a-InGaZnO4, O atom (of a hydroxyl; neighbours Ga at 1.84 Å (which has 4 O), In at 2.12 Å (5 O); H at 1.042 Å; 1.04 Å from the defect) at interstitial H (charge +1; as a hydroxyl; nearest metals Ga at 2.3 Å, In at 2.7 Å, In at 2.8 Å, Ga at 2.8 Å and In at 3.0 Å), broadening width 1 eV, energies corrected to reproduce the experimental peak in ZnO by r2SCAN with a full core hole (remark: not checked against measurements; a learned potential made the glass) → peak cross-section of the O K-edge absorption (1st of 2 peaks) 0.88 Mb, peak cross-section of the O K-edge absorption (2nd of 2 peaks) 1.46 Mb